First-principles data

Ta$_{7}$Cr (space group R$\bar{3}$m, rhombohedral) was studied in SevenNet-l3i5 (machine-learned potential), where its C$_{44}$ equals 31.95 GPa, its polycrystalline Poisson's ratio ν (Hill average) equals 0.431, its polycrystalline longitudinal sound velocity equals 3.913 km s⁻¹, its transverse elastic wave velocity in the polycrystal equals 1.364 km s⁻¹ and its Debye temperature (elastic) equals 177.6 K.
Within r2SCAN, MnAgGa$_{2}$Te$_{4}$ (space group I$\bar{4}$2m, tetragonal) is found to have a C$_{44}$ of 19.31 GPa and a largest single-site spin moment (m$_{max}$) of 4.396 μ_B.
TaRuCo (space group P63/mmc) was studied in PET-OMat-S (machine-learned potential), where its C$_{44}$ equals 75.22 GPa, its polycrystalline Poisson's ratio ν (Hill average) equals 0.326, its polycrystalline longitudinal sound velocity equals 5.217 km s⁻¹, its transverse elastic wave velocity in the polycrystal equals 2.652 km s⁻¹ and its Debye temperature (elastic) equals 368.0 K.
Mg$_{3}$HgS$_{2}$Se$_{2}$ (space group R3m, rhombohedral) was studied in SevenNet-0 (machine-learned potential), where its C$_{44}$ equals 13.04 GPa, its polycrystalline Poisson's ratio ν (Hill average) equals 0.357, its polycrystalline longitudinal sound velocity equals 4.152 km s⁻¹, its transverse elastic wave velocity in the polycrystal equals 1.959 km s⁻¹ and its Debye temperature (elastic) equals 221.5 K.
full-Heusler LuNi$_{2}$Sn was studied in LDA, where its C$_{44}$ equals 58.36 GPa, its polycrystalline Poisson's ratio ν (Hill average) equals 0.345, its polycrystalline longitudinal sound velocity equals 4.380 km s⁻¹, its transverse elastic wave velocity in the polycrystal equals 2.130 km s⁻¹ and its Debye temperature (elastic) equals 288.0 K.
Hf$_{3}$Zr$_{3}$PtPd (space group R3, rhombohedral) was studied in PET-OMat-S (machine-learned potential), where its C$_{44}$ equals 49.47 GPa, its polycrystalline Poisson's ratio ν (Hill average) equals 0.385, its polycrystalline longitudinal sound velocity equals 3.757 km s⁻¹, its transverse elastic wave velocity in the polycrystal equals 1.627 km s⁻¹ and its Debye temperature (elastic) equals 201.1 K.
BaRh$_{3}$Ge$_{2}$ (space group P6/mmm, hexagonal) was studied in PBEsol, where its C$_{44}$ equals 80.48 GPa, its polycrystalline Poisson's ratio ν (Hill average) equals 0.274, its polycrystalline longitudinal sound velocity equals 5.143 km s⁻¹, its transverse elastic wave velocity in the polycrystal equals 2.869 km s⁻¹ and its Debye temperature (elastic) equals 363.9 K.
Within PET-OMat-S (machine-learned potential), Co$_{2}$AlCu (space group P4mm, tetragonal) is found to have a C$_{44}$ of 130.4 GPa, a polycrystalline Poisson's ratio ν (Hill average) of 0.336, a polycrystalline longitudinal sound velocity of 5.622 km s⁻¹, a transverse elastic wave velocity in the polycrystal of 2.795 km s⁻¹ and a Debye temperature (elastic) of 410.3 K.
ScTiCo2 (space group P4/mmm) was studied in PET-OMat-S (machine-learned potential), where its C$_{44}$ equals 56.58 GPa, its polycrystalline Poisson's ratio ν (Hill average) equals 0.326, its polycrystalline longitudinal sound velocity equals 5.674 km s⁻¹, its transverse elastic wave velocity in the polycrystal equals 2.884 km s⁻¹ and its Debye temperature (elastic) equals 397.0 K.
Within r2SCAN, HfCr$_{3}$C$_{2}$N$_{2}$ (space group R$\bar{3}$m, rhombohedral) (remark: not the ground state; doubtful) is found to have a C$_{44}$ of 147.6 GPa, a polycrystalline Poisson's ratio ν (Hill average) of 0.230, a polycrystalline longitudinal sound velocity of 7.427 km s⁻¹, a transverse elastic wave velocity in the polycrystal of 4.396 km s⁻¹ and a Debye temperature (elastic) of 675.5 K.
Within Stillinger-Weber (force field), Cd6SSe4Te (space group P3m1) is found to have a C$_{44}$ of 27.55 GPa, a polycrystalline Poisson's ratio ν (Hill average) of 0.262, a polycrystalline longitudinal sound velocity of 4.007 km s⁻¹, a transverse elastic wave velocity in the polycrystal of 2.275 km s⁻¹ and a Debye temperature (elastic) of 247.6 K.
ZrFe$_{2}$Sn (space group Fm$\bar{3}$m, cubic) was studied in r2SCAN, where its C$_{44}$ equals 116.1 GPa, its polycrystalline Poisson's ratio ν (Hill average) equals 0.243, its polycrystalline longitudinal sound velocity equals 6.167 km s⁻¹, its transverse elastic wave velocity in the polycrystal equals 3.594 km s⁻¹ and its Debye temperature (elastic) equals 482.4 K.
Cu$_{2}$InGaSe$_{4}$ (space group I$\bar{4}$, tetragonal) was studied in PET-OMAD-S (machine-learned potential), where its C$_{44}$ equals 2.47 GPa, its polycrystalline Poisson's ratio ν (Hill average) equals 0.342, its polycrystalline longitudinal sound velocity equals 2.558 km s⁻¹, its transverse elastic wave velocity in the polycrystal equals 1.253 km s⁻¹ and its Debye temperature (elastic) equals 145.2 K.
Within MACE-MPA-0 (machine-learned potential), HgB$_{2}$GeO$_{6}$ (space group R$\bar{3}$, rhombohedral) is found to have a C$_{44}$ of 17.07 GPa, a polycrystalline Poisson's ratio ν (Hill average) of 0.359, a polycrystalline longitudinal sound velocity of 5.413 km s⁻¹, a transverse elastic wave velocity in the polycrystal of 2.541 km s⁻¹ and a Debye temperature (elastic) of 389.5 K.
Ba$_{2}$Fe$_{2}$OSe$_{2}$H$_{2}$ (space group I4/mmm, tetragonal) was studied in CHGNet 0.3.0 (machine-learned potential), where its C$_{44}$ equals 19.47 GPa, its polycrystalline Poisson's ratio ν (Hill average) equals 0.340, its polycrystalline longitudinal sound velocity equals 3.715 km s⁻¹, its transverse elastic wave velocity in the polycrystal equals 1.831 km s⁻¹ and its Debye temperature (elastic) equals 227.9 K.
NbPt$_{6}$Sn (space group P4/mmm, tetragonal) was studied in MACE-MPA-0 (machine-learned potential), where its C$_{44}$ equals 52.58 GPa, its polycrystalline Poisson's ratio ν (Hill average) equals 0.369, its polycrystalline longitudinal sound velocity equals 4.084 km s⁻¹, its transverse elastic wave velocity in the polycrystal equals 1.858 km s⁻¹ and its Debye temperature (elastic) equals 245.5 K.
Within EAM (force field), FeNi$_{7}$ (space group P$\bar{6}$m2, hexagonal) is found to have a C$_{44}$ of 50.92 GPa, a polycrystalline Poisson's ratio ν (Hill average) of 0.306, a polycrystalline longitudinal sound velocity of 5.245 km s⁻¹, a transverse elastic wave velocity in the polycrystal of 2.775 km s⁻¹ and a Debye temperature (elastic) of 414.4 K.
Pt$_{2}$Ga$_{5}$ (space group R$\bar{3}$m, rhombohedral) was studied in PET-OMAD-S (machine-learned potential), where its C$_{44}$ equals 22.32 GPa, its polycrystalline Poisson's ratio ν (Hill average) equals 0.416, its polycrystalline longitudinal sound velocity equals 3.446 km s⁻¹, its transverse elastic wave velocity in the polycrystal equals 1.310 km s⁻¹ and its Debye temperature (elastic) equals 169.8 K.
Within MACE-MPA-0 (machine-learned potential), MnCoPd2Pt8 (space group I4mm) is found to have a C$_{44}$ of 80.65 GPa, a polycrystalline Poisson's ratio ν (Hill average) of 0.364, a polycrystalline longitudinal sound velocity of 4.230 km s⁻¹, a transverse elastic wave velocity in the polycrystal of 1.956 km s⁻¹ and a Debye temperature (elastic) of 264.9 K.
Ni$_{4}$GeS$_{4}$Se (space group R3m, rhombohedral) was studied in PET-OMat-S (machine-learned potential), where its C$_{44}$ equals 53.83 GPa, its polycrystalline Poisson's ratio ν (Hill average) equals 0.330, its polycrystalline longitudinal sound velocity equals 5.123 km s⁻¹, its transverse elastic wave velocity in the polycrystal equals 2.580 km s⁻¹ and its Debye temperature (elastic) equals 351.9 K.
Within r2SCAN, Nb$_{2}$CuAl$_{3}$ (space group R$\bar{3}$m, rhombohedral) is found to have a C$_{44}$ of 122.7 GPa, a polycrystalline Poisson's ratio ν (Hill average) of 0.193, a polycrystalline longitudinal sound velocity of 7.368 km s⁻¹, a transverse elastic wave velocity in the polycrystal of 4.545 km s⁻¹ and a Debye temperature (elastic) of 604.3 K.
Ag$_{2}$InBS$_{4}$ (space group I$\bar{4}$, tetragonal) was studied in PET-OMAD-S (machine-learned potential), where its C$_{44}$ equals 22.51 GPa, its polycrystalline Poisson's ratio ν (Hill average) equals 0.376, its polycrystalline longitudinal sound velocity equals 4.569 km s⁻¹, its transverse elastic wave velocity in the polycrystal equals 2.039 km s⁻¹ and its Debye temperature (elastic) equals 254.0 K.
Within PET-OMat-S (machine-learned potential), Y4FeZn3 (space group P4/mmm) is found to have a C$_{44}$ of 8.60 GPa, a polycrystalline Poisson's ratio ν (Hill average) of 0.345, a polycrystalline longitudinal sound velocity of 3.555 km s⁻¹, a transverse elastic wave velocity in the polycrystal of 1.730 km s⁻¹ and a Debye temperature (elastic) of 206.3 K.
Within PET-OMat-S (machine-learned potential), Mn$_{2}$Co$_{4}$AlGe (space group P4/mmm, tetragonal) is found to have a C$_{44}$ of 140.9 GPa, a polycrystalline Poisson's ratio ν (Hill average) of 0.293, a polycrystalline longitudinal sound velocity of 6.705 km s⁻¹, a transverse elastic wave velocity in the polycrystal of 3.628 km s⁻¹ and a Debye temperature (elastic) of 531.9 K.
Within MACE-MPA-0 (machine-learned potential), HfV3C3Si (space group R3m) is found to have a C$_{44}$ of 86.01 GPa, a polycrystalline Poisson's ratio ν (Hill average) of 0.291, a polycrystalline longitudinal sound velocity of 6.706 km s⁻¹, a transverse elastic wave velocity in the polycrystal of 3.638 km s⁻¹ and a Debye temperature (elastic) of 539.1 K.
Within Stillinger-Weber (force field), Zn$_{7}$S$_{2}$Te$_{5}$ (space group R3m, rhombohedral) is found to have a C$_{44}$ of 24.76 GPa, a polycrystalline Poisson's ratio ν (Hill average) of 0.329, a polycrystalline longitudinal sound velocity of 4.724 km s⁻¹, a transverse elastic wave velocity in the polycrystal of 2.385 km s⁻¹ and a Debye temperature (elastic) of 269.2 K.
Sc$_{3}$BiN$_{2}$ (space group P6$_{3}$/mmc, hexagonal) was studied in PET-OMat-S (machine-learned potential), where its C$_{44}$ equals 57.09 GPa, its polycrystalline Poisson's ratio ν (Hill average) equals 0.251, its polycrystalline longitudinal sound velocity equals 5.671 km s⁻¹, its transverse elastic wave velocity in the polycrystal equals 3.270 km s⁻¹ and its Debye temperature (elastic) equals 431.3 K.
Al$_{5}$PBi$_{2}$Sb$_{2}$ (space group I$\bar{4}$m2, tetragonal) was studied in MACE-MPA-0 (machine-learned potential), where its C$_{44}$ equals 28.68 GPa, its polycrystalline Poisson's ratio ν (Hill average) equals 0.329, its polycrystalline longitudinal sound velocity equals 4.244 km s⁻¹, its transverse elastic wave velocity in the polycrystal equals 2.144 km s⁻¹ and its Debye temperature (elastic) equals 233.1 K.
Within PET-OMat-S (machine-learned potential), KCuH3 (space group I4/mmm) (on the lattice of KAuH3) is found to have a C$_{44}$ of 9.55 GPa, a polycrystalline Poisson's ratio ν (Hill average) of -0.017, a polycrystalline longitudinal sound velocity of 2.542 km s⁻¹, a transverse elastic wave velocity in the polycrystal of 1.812 km s⁻¹ and a Debye temperature (elastic) of 235.8 K.
CoPtNi$_{2}$Al$_{4}$ (space group P4mm, tetragonal) was studied in SevenNet-0 (machine-learned potential), where its C$_{44}$ equals 40.60 GPa, its polycrystalline Poisson's ratio ν (Hill average) equals 0.419, its polycrystalline longitudinal sound velocity equals 5.124 km s⁻¹, its transverse elastic wave velocity in the polycrystal equals 1.912 km s⁻¹ and its Debye temperature (elastic) equals 277.4 K.
Pt$_{3}$Si$_{4}$ (space group C2/m, monoclinic) was studied in MACE-MPA-0 (machine-learned potential), where its C$_{44}$ equals 38.99 GPa, its polycrystalline Poisson's ratio ν (Hill average) equals 0.399, its polycrystalline longitudinal sound velocity equals 4.608 km s⁻¹, its transverse elastic wave velocity in the polycrystal equals 1.886 km s⁻¹ and its Debye temperature (elastic) equals 252.0 K.
Within SevenNet-0 (machine-learned potential), InTlBr$_{6}$ (space group R$\bar{3}$, rhombohedral) is found to have a C$_{44}$ of 10.05 GPa, a polycrystalline Poisson's ratio ν (Hill average) of 0.118, a polycrystalline longitudinal sound velocity of 1.755 km s⁻¹, a transverse elastic wave velocity in the polycrystal of 1.155 km s⁻¹ and a Debye temperature (elastic) of 116.4 K.